At the DFT-PBE level, Re1 Ru2 Si1 (Fm3̄m) shows a theoretical band gap of 0.00 eV.

According to DFT-PBEsol, Fe6 Ge2 Si3 Sn1 (P3m1) (+3.6% strain along [0001], no Poisson relaxation) has a net moment of 0.59 μB per atom.